crystal, space group, system, theory, remark, calculated largest eigenvalue gap in the neighborhood of the Fermi level [eV], calculated HOMO-LUMO gap [eV], net magnetic moment of the simulation cell (spin only) [μB]
cubic K2NaCrH6, Fm-3m, "neutral native Cr interstitial, calculated in a cell of 30 atoms", HSE06, "doubtful: the cell, or its vacuum, may be too small for this result", 0.360, 0.000, 15